First-principles data

the reaction SiF* + H* → HF* + Si* on Ir(100) by r2SCAN+rVV10//rev-vdW-DF2 (remark: not checked against measurements) -> surface reaction energy ΔE, each adsorbate in its own cell 2.42 eV
amorphous LaAlO3, reaction La-O + CH3OH → La-OCH3 + H-O of one molecule with one La-O bond, at one 2.45 Å bond picked for a low transition state, with the attacked La bonded to 7 O, and the leaving O to 1 Al and 2 La at angles of 96° and 122° to the bond by rev-vdW-DF2 on r2SCAN+rVV10 geometries (remark: the same calculation in r2SCAN+rVV10 missed its lab check on reaction energies; a learned potential made the glass; other bonds change too; the search is unsure in glasses with a metal; the molecule falls apart with no barrier; the attacked bond doesn't fully break; includes a lasting rearrangement of the glass) -> reaction energy relative to the gas-phase molecule and the pristine glass (negative = exothermic) 0.08 eV
reaction MoH2Cp2* → MoH2(cyclo[CCHCHCHCH])(Cp)* + H* on Mo(110) by rev-vdW-DF2 (remark: this method puts whole depositions too far uphill; an adsorbate's ring lies on the surface, and has nearly left its metal) -> surface reaction energy ΔE, each adsorbate in its own cell -0.73 eV
surface-fluorinated α-Al2O3(0001), 15.3 F nm⁻², ligand transfer F* + SiBr4 → Br* + SiFBr3, which hands Br to a top Al atom (originally bonded to 3 O and 3 F), in-plane supercell area: 1.37 nm2 by r2SCAN+rVV10 (remark: not checked against measurements; a surface atom is also pulled from its site; the product has a lower form) -> ΔE_rxn (separated reactants → separated products) 2.34 eV, desorption energy of the volatile product 0.41 eV
reaction AlCl* → Al* + Cl* on Al-terminated D023-ZrAl3(110) by RPBE//rev-vdW-DF2 (remark: this method puts whole depositions too far uphill) -> surface reaction energy ΔE, each adsorbate in its own cell -0.24 eV
bare monoclinic HfO2(-111), reaction AlMe2* → AlMe* + Me* (further dissociation; following AlMe3 → AlMe2* + Me*; the grafted Al is bonded to two O of the surface), 1.31 nm² cell by rev-vdW-DF2//r2SCAN+rVV10 (remark: not checked against measurements) -> E_rxn 0.84 eV, reaction energy (to the product, at the best site found) 0.74 eV
reaction Ti(CH3CH(CH3)O)4* → Ti(CH3CH(CH3)O)3(CH3C(CH3)O)* + H* on Si/Ti-terminated Ti5Si3(0001) by RPBE//rev-vdW-DF2 (remark: this method puts whole depositions too far uphill; the program warned about an electronic state) -> surface reaction energy ΔE, each adsorbate in its own cell 0.04 eV
β-Si3N4(0001) with 6.0 NH2 and 6.0 NH per nm², reaction N-H* + NiCp2 → N-Ni(C5H5)* + CpH (first ligand exchange), 1.50 nm² cell by HSE06-D3(BJ)//r2SCAN+rVV10 (remark: not checked against measurements; a second program differs on some of this step's energies) -> ΔE_rxn from the separated reactants to the separated products 0.84 eV, energy change from separated reactants to products still adsorbed on the surface 0.43 eV, desorption energy of the gas-phase product 0.41 eV
amorphous SiO2 with 4.1 OH per nm², etch step (*O)2Si(OH)2 + HF(g) + NH3(g) → (*O)SiF(OH)2 + *OH + NH3(g) (HF breaking the Si-O back bond, with NH3 as the proton's relay), at a site where one Si atom starts bonded to O at 1.60, O at 1.63, O at 1.64, O at 1.64 Å, 1.45 nm² cell by ωB97M-V//r2SCAN+rVV10 (remark: not checked against measurements; one patch of a glass that a learned potential made; one site of one small amorphous model; the surface is metastable, as it has a lower form) -> ΔE_rxn (separated reactants → separated products) -0.53 eV, energy of reaction at the most favorable site found, from isolated reactants to desorbed products -0.76 eV, reaction energy with products still adsorbed, relative to the separated reactants -1.20 eV
scission of Ni(CH2CHCH2)2* into Ni(CH2CHCH2)(CH2CCH2)* and H* on the (100) face of the δ phase of Ni2Si terminated by Ni (axes b < a < c) by r2SCAN+rVV10//rev-vdW-DF2 (remark: this method puts whole depositions too far uphill) -> surface reaction energy ΔE, each adsorbate in its own cell 0.41 eV
elementary step Si2H6(ads) + I(ads) → SiH3SiH2(ads) + HI(ads) on tetragonal MoSi2(112) (Si termination) precovered with 5.6 I nm⁻², periodic surface cell of 1.24 square nanometres by RPBE//rev-vdW-DF2 (remark: not checked against measurements; the surface itself rearranges; the layer rearranges into a higher form than its reference, and a lower one may exist; the search may have missed a lower arrangement of the layer) -> surface reaction energy ΔE, each adsorbate in its own cell 0.48 eV
the reaction RuCl2(CO)* → RuCl(CO)* + Cl* on Al/Ru-terminated RuAl(110) by RPBE//rev-vdW-DF2 (remark: this method puts whole depositions too far uphill) -> surface reaction energy ΔE, each adsorbate in its own cell -0.28 eV